First-principles data

With PBEsol on HSE06 geometries, we obtain for Rh on Hf's site in monoclinic HfO2 [P21/c] (charge +2, spin 3/2, about C1 symmetry) (remark: a lower, rearranged state exists) a total hafnium spin population of 0.00 electrons, a total oxygen spin population of 1.90 electrons and a total rhodium spin population of 1.10 electrons.
Calculations on a defect pair of silicon on the hafnium site and an oxygen vacancy (SiHf–VO) in hafnon (HfSiO4) (spin-1/2 center with charge -1 and roughly C1 symmetry) with DFT-HSE06 yield a total hafnium spin population of 0.02 electrons, a total oxygen spin population of 0.32 electrons and a total silicon spin population of 0.66 electrons.
Calculations on a defect pair of a lanthanum atom occupying a hafnium lattice site and a silicon atom occupying a hafnium lattice site (LaHf–SiHf) in HfZrO4 [Pc, No. 7] (polar orthorhombic phase, alternating Hf/Zr (001) layers, charge state 0, S = 1/2, approximately C1 symmetry) with r2SCAN on HSE06 geometries (remark: a lower, rearranged state exists) yield a total hafnium spin population of -0.01 electrons, a total lanthanum spin population of 0.01 electrons, a total oxygen spin population of 1.01 electrons, a total silicon spin population of 0.00 electrons and a total zirconium spin population of -0.01 electrons.